Computed values

Q: What does r²SCAN give for tetragonal CuH2N (space group I-4) (at 2 gigapascals)?
A: The calculated VBM–CBM gap is 0.96 eV.